DFT results

compound & symmetry & system & theory & remark & result & lab value \\
\hline
rhombohedral SnGe$_{14}$Si & R3m & neutral Ge vacancy (V$_\text{Ge}$) (site 1 of 14), simulation box of 48 atoms & DFT-PBEsol & - & computed gap between the highest occupied and lowest unoccupied levels 0.000 eV & - \\
In2GaAlTe4 & I-42m & (100) surface, 16.6 Å film & DFT-r2SCAN & doubtful: the cells may differ in a second way, such as a distortion that only some of them made, so their differences needn't come from the stated change & valence band maximum below the vacuum level 5.3 eV & - \\
hexagonal Cu$_7$Au & P$\bar{6}$m2 & - & DFT-PBEsol & - & mean atomic volume 12 Å^3/atom & - \\
tetragonal ZrTiAg(100) surface & I4mm & t$_{film}$ = 9.3 Å & r2SCAN+SOC & - & surface energy per unit area 1.9 J/m² & - \\
triclinic Tl$_2$GeS$_3$ & P$\bar{1}$ & - & DFT-r2SCAN & - & computed largest spacing between adjacent energy levels near the Fermi level 1.770 eV; computed gap between the highest occupied and lowest unoccupied levels 1.770 eV & band gap 2.3 eV \\
tetragonal Ti$_2$Rh$_3$(001) surface & I4/mmm & t$_{film}$ = 22.4 Å & r2SCAN+rVV10 & - & near-Fermi-level density of states (DOS, window half-width ≈ 0.2 eV) 0.673 states/eV per atom & - \\
monoclinic Zr$_8$C$_3$N$_4$ & C2/m & neutral Zr vacancy (V$_\text{Zr}$) (next to 3 C and 3 N), simulation box of 30 atoms & r2SCAN-L & - & near-Fermi-level density of states (DOS, window half-width ≈ 0.4 eV) 0.300 states/eV per atom & - \\
trigonal La$_6$CoTe$_2$ & P31m & neutral antisite Co on the Te sublattice (Co$_\text{Te}$), simulation box of 27 atoms & PBEsol+DMFT & - & largest persistent d-electron local moment in the paramagnet 0.710 μB; maximum equal-time d-shell moment 1.584 μB & - \\
NbPdSi & Pnma & Co substituting for Pd, 1 in 8 & DFT-r2SCAN & - & ΔE$_{sub}$ 0.3 eV & - \\
orthorhombic HfTiPd$_4$ & Cmmm & - & MACE-MPA-0 (machine-learned potential) & - & G$_{VRH}$ 40.76 GPa; isotropic Young's modulus in the Voigt–Reuss–Hill (VRH) scheme 111.9 GPa; highest Γ-point phonon frequency of the simulation cell 190.5 cm^-1; enthalpy of mixing ΔH$_{mix}$ from the I4/mmm end members TiPd$_2$ and HfPd$_2$ 10.22 meV atom⁻¹; ν$_{VRH}$ 0.373; isotropic aggregate V$_P$ 4.286 km/s & - \\
CaRuO4 & I41/amd & - & DFT-HSE06 & - & computed largest spacing between adjacent energy levels near the Fermi level 2.443 eV; computed gap between the highest occupied and lowest unoccupied levels 2.443 eV; largest atomic spin magnetic moment 0.927 μB & - \\
CsMo3S3 & P63/m & Ti substituting for Mo, 1 in 12 & PET-OMat-S+D3(BJ) (machine-learned potential) & - & ΔE$_{sub}$ -0.7 eV & - \\
tetragonal FeRhPd & P4/nmm & - & DFT-PBEsol & - & near-Fermi-level density of states (DOS, window half-width ≈ 0.2 eV) 1.068 states/eV per atom; DOS spin polarization near E$_F$ 2.17 %; G$_{VRH}$ 98.64 GPa; isotropic Young's modulus in the Voigt–Reuss–Hill (VRH) scheme 255.8 GPa; elastic stiffness coefficient c$_{11}$ 372.1 GPa; elastic stiffness coefficient c$_{12}$ 100.7 GPa & - \\
tetragonal cadmium indate & I4$_1$/amd & H-for-O substitution (H$_\text{O}$), 1/16 substitution & TASK & - & computed largest spacing between adjacent energy levels near the Fermi level 2.840 eV; computed gap between the highest occupied and lowest unoccupied levels 0.000 eV & - \\
HfNi2As2 & P-3m1 & Co substituting for Ni, 1 in 12 & v2-sregTM & - & near-Fermi-level density of states (DOS, window half-width ≈ 0.4 eV) 0.646 states/eV per atom & - \\
CaCu2SiSe3Te & Cm & - & DFT-PBEsol & - & m$_e$* 0.17 m_0 & - \\